Calculations on HgCd₂S₂Se in Imm2 (on the lattice of HgZn2S2Se) with PW91 yield an average electron effective mass of 0.08 m₀.

Calculations on B2 IrAl in Pm-3m with PBEsol (remark: doubtful) yield a Fermi velocity averaged over the Fermi surface of 3.781 10⁵ m/s.

Calculations on TiVHg in I4mm with PBEsol yield a volume per atom of 16.5 Å³ per atom.

With rSCAN, we obtain for the lithium manganese iridium oxide Li₇Mn₄IrO₁₂ in C2 (remark: doubtful: it includes the strain energy of another functional's geometry) a formation enthalpy of -2.10 eV atom⁻¹.

With PBEsol, we obtain for HfTi4N5 in I4/m (-1.5% biaxial strain in the (100) plane) a DOS near E_F (about ±0.2 eV) of 0.426 states/eV per atom, a strain energy per atom of 9.894 meV atom⁻¹ and a ⟨σ_∥⟩ (tension positive) of -10.35 GPa.

With PET-OMat-S (machine-learned potential), we obtain for the gallium indium oxide GaIn₃O₆ in Pm (+2% uniaxial strain along [100]) a strain energy per atom of 2.427 meV atom⁻¹ and a uniaxial stress σ (positive in tension) of 2.997 GPa.

With PBEsol, we obtain for the ruthenium bismuth iron oxide RuBi₂FeO₆ in C2/m (remark: doubtful) a DOS near E_F (about ±0.2 eV) of 0.627 states/eV per atom.

With PBE, we obtain for the lanthanum yttrium niobium oxide LaYNb₂O₈ in C2 (+6.75% shear strain between [100] and [010]) a calculated energy band gap of 3.70 eV.